Calculated properties

Formula & Symmetry & Case & Theory & Remark & Result \\
\hline
second intermediate in the aqueous cleavage of the Si-N bond of Si(NH2)2(OH)-NH2 (a cluster model of silicon nitride) by acid hydrolysis with H3O⁺ & - & 3 further explicit waters, etchant at 1 mol/L, associative path; at this point: adduct & ωB97M-V/SMD//B3LYP-D4 & - & Wiberg bond index of the Si–N bond to the leaving group 0.46; charge of the central Si in Knizia's intrinsic atomic orbital scheme 1.80 e; intrinsic atomic orbital (IAO) charge of the departing nitrogen -0.77 e \\
Nb(CO)* ⟶ Nb* + CO* dissociation on the Si-terminated (10$\bar{1}$2) facet of NbSi$_2$ & - & - & harmonic transition-state theory on optB88-vdW//rev-vdW-DF2 & the same calculation in rev-vdW-DF2 missed its lab check on barriers; the surface itself rearranges & base-10 logarithm of the forward reaction rate constant in s⁻¹ at 200 °C 4.7; base-10 logarithm of the forward reaction rate constant in s⁻¹ at 300 °C 6.3; base-10 logarithm of the forward reaction rate constant in s⁻¹ at 400 °C 7.4; log₁₀(k_−1/s⁻¹), reverse step, per site with θ = 1 for each reacting adsorbate, T = 300 °C 9.8 \\
amorphous Ga-Zn oxide (Ga:Zn = 1:2) & - & Zn atom (bonded to 4 O; 3.57 Å from the defect) at interstitial H (charge -1; as H on metal; nearest metals Zn at 1.6 Å, Zn at 1.7 Å, Zn at 2.9 Å, Ga at 3.0 Å and Zn at 3.2 Å) & r²SCAN & such values missed their lab check; a learned potential made the glass; usually not the lowest form at this charge & ⁶⁷Zn quadrupole coupling C_Q (eQV_zz/h) 27.1 MHz; η (EFG) 0.72 \\
PH3 adsorbed on Si-terminated Mo3Si(110) & - & - & RPBE//rev-vdW-DF2 & the same calculation in rev-vdW-DF2 missed its lab check & adsorption energy (negative values indicate binding) -0.82 eV \\
gaseous AsH2(CF3) & - & name: (trifluoromethyl)arsine & r2SCAN-D4//ωB97X-D3(BJ) & this method's mean absolute error is over its lab check's limit & VIE 10.69 eV \\
oxidation of the Si–Si bond in the silicon cluster model SiH(OH)$_2$-SiH$_3$ by HO$_2$⁻ in aqueous solution & - & 3 further explicit waters, etchant at 1 mol/L, multistep oxidation & PBE0-D3(BJ)/SMD//B3LYP-D4 & this method missed its lab check & Gibbs free energy of association of the separated reactants into the reactant complex at 25 °C -19.2 kJ mol⁻¹; ΔG‡(TS1) vs. separated reactants (Si–O formation, 25 °C) 16.6 kJ mol⁻¹; Gibbs free energy change for forming the intermediate adduct from the separated reactants at 25 °C -2.0 kJ mol⁻¹; Gibbs energy at 25 °C of the second activated complex (formation of Si–O, scission of Si–Si and O–O, transfer of hydrogen) taking the separated reactants as zero 9.5 kJ mol⁻¹; ΔG of the product complex vs. separated reactants (25 °C) -535.7 kJ mol⁻¹ \\
platinum (Pt) & Fm$\bar{3}$m, #225 & Al_Pt at the unstable stacking fault along the 1/6[11$\bar{2}$] slip path on (111) & RPBE on r2SCAN geometries & not checked against measurements & E$_{seg}$ at the site nearest the fault plane, negative for binding 0.018 eV; E$_{seg}$ at the most stable site near the fault, negative for binding -0.035 eV \\
aqueous-phase complex formation step [IrCl2(H2O)4]⁺ + Cl⁻ ⇄ [IrCl3(H2O)3] + H2O & - & - & PBE0-D3(BJ)/SMD//B3LYP-D4 with no outer waters & the same calculation in ωB97M-V/SMD missed its lab check; the method's mean absolute error on like measurements is 8.8 log units & log10 of the stability constant at 25 °C 13.1 \\
individual H adatom on the bare Ta-terminated (0001) face of θ-phase TaN & - & - & RPBE & not checked against measurements & adsorption energy relative to the free atom (negative = bound) -3.480 eV \\
α-aluminum(III) oxide & R$\bar{3}$c, #167 & interstitial carbon atom ($\mathrm{C_{i}}$), charge +1, spin 1/2, about C1 symmetry, nucleus: Al with 6 O at 1.82 to 2.11 Å, 2.77 Å from the atom with the most spin & r2SCAN on HSE06 geometries & this charge is never the stable one; the isotropic part lacks core polarization & ²⁷Al isotropic hyperfine coupling constant 30.0 MHz; ²⁷Al dipolar hyperfine coupling b (A$_∥$ = a$_{iso}$ + 2b) 1.86 MHz \\
amorphous InGaZnO4 & - & In atom (neighbours O at 2.09, 2.13, 2.17 and 2.20 Å; nearest metal In at 3.14 Å; 2.19 Å from the defect) with the most spin in its sphere at an O vacancy (charge +1; the missing O was bonded to 2 In, 1 Ga and 1 Zn; nearest metals In at 2.1 Å, In at 2.2 Å, Ga at 2.4 Å, Zn at 2.5 Å and In at 3.2 Å) & r²SCAN & not checked against measurements; a learned potential made the glass; this method's Ga and In couplings were 30 to 70% too small in two measured radicals; the isotropic part lacks core polarization; this form is never the stable one in HSE06 & ¹¹⁵In isotropic hyperfine coupling constant 2495 MHz; ¹¹⁵In hyperfine coupling tensor principal component (smallest in magnitude) 2438 MHz; middle eigenvalue of the In-115 hyperfine matrix (ordered by magnitude) 2443 MHz; ¹¹⁵In HFCC (largest-magnitude principal component) 2605 MHz \\
bare a-HfO$_2$ & - & reaction [C2H6N]* + HfCl4 → Cl* + [C2H6N]HfCl3* at a full inhibitor layer of (dimethylamino)trimethylsilane (bound by SiMe3(NMe2) → SiC3H9* + C2H6N*; 0.8 per nm²), 1.19 nm² cell & HSE06-D3(BJ)//r2SCAN+rVV10 & not checked against measurements; in the adsorbed product the ligand only bridges to the surface; one patch of a glass that a learned potential made; other bonds change too & energy change of reaction from isolated reactants to adsorbed products -3.95 eV \\